{"formula": "non-crystalline InGaZnO4 formed by cooling at 270 kelvin per picosecond", "case": "O atom (bonded to 1 In and 3 Zn at 1.89 to 2.17 Å) (the lower in coupling of 2 such), defect-free, melt-quenched sample 8", "xc": "HSE06 on r2SCAN geometries", "remark": "such values missed their lab check; a learned potential made the glass", "nuclear quadrupole coupling constant C_Q of ¹⁷O [MHz]": 2.67}